DFT-PBEsol run on Cd₃PbS₄ (Pm) finished: hole effective mass (harmonic mean over directions) = 0.843 m_0
rev-vdW-DF2 run on BiFS (P6₃mc) finished: hole effective mass (harmonic mean over directions) = 0.714 m_0, Hill-averaged shear modulus GH = 17.05 GPa, polycrystalline Young's modulus (Hill) = 46.33 GPa, elastic stiffness coefficient c11 = 99.12 GPa, elastic stiffness coefficient c12 = 44.11 GPa
DFT-PBEsol run on orthorhombic cadmium diphosphide, +2% biaxial strain in the (100) plane, other dimensions held finished: hole effective mass (harmonic mean over directions) = 0.568 m_0, E_strained − E_unstrained = 7.352 meV per atom, average in-plane stress (σxx + σyy)/2 (tensile > 0) = 2.501 GPa
rev-vdW-DF2 run on zinc aluminum selenide (ZnAl₂Se₄) (R3̄m), +1% biaxial strain in the (0001) plane finished: hole effective mass (harmonic mean over directions) = 0.690 m_0, E_strained − E_unstrained = 1.633 meV per atom, average in-plane stress (σxx + σyy)/2 (tensile > 0) = 1.155 GPa
HLE17 run on AsInS₂ (R3m) finished: hole effective mass (harmonic mean over directions) = 0.422 m_0
DFT (r2SCAN) run on AlAsPTl (Cm) finished: hole effective mass (harmonic mean over directions) = 0.142 m_0
r²SCAN+D3(BJ) run on CFI₃ (Pnma) (remark: doubtful) finished: hole effective mass (harmonic mean over directions) = 1.407 m_0
DFT (r2SCAN) run on Sc3InAlN5 (R3m), +0.75% biaxial strain in the (10-10) plane finished: hole effective mass (harmonic mean over directions) = 0.649 m_0, E_strained − E_unstrained = 1.555 meV per atom, average in-plane stress (σxx + σyy)/2 (tensile > 0) = 3.287 GPa
DFT-PBEsol run on indium(III) oxide (In₂O₃) (C2/m), at 8 GPa finished: hole effective mass (harmonic mean over directions) = 1.171 m_0
r²SCAN+rVV10 run on C₂N₂Te₃ (Pnma), at 1 GPa finished: hole effective mass (harmonic mean over directions) = 0.712 m_0
DFT (r2SCAN) run on Ba₅OSSb₂ (P4/mmm) finished: hole effective mass (harmonic mean over directions) = 0.287 m_0
DFT-PBEsol run on FLiO₂Se (P2₁/m) finished: hole effective mass (harmonic mean over directions) = 3.295 m_0
TM run on AuSb3O6 (P2/m) (remark: doubtful: the gap is so narrow that the bands may be inverted) finished: hole effective mass (harmonic mean over directions) = 1.500 m_0
DFT (r2SCAN) run on Ba₂O₇Sb₂ (C2/m), on the lattice of Ba2As2O7 finished: hole effective mass (harmonic mean over directions) = 1.521 m_0
DFT-PBEsol run on AgAlGeO4 (I-4), +2.4% biaxial strain in the (001) plane, other dimensions held finished: hole effective mass (harmonic mean over directions) = 3.515 m_0, E_strained − E_unstrained = 7.271 meV per atom, average in-plane stress (σxx + σyy)/2 (tensile > 0) = 3.536 GPa
DFT-PBEsol run on yttrium tantalate (YTaO₄) (I4₁/a), at 20 GPa finished: hole effective mass (harmonic mean over directions) = 1.562 m_0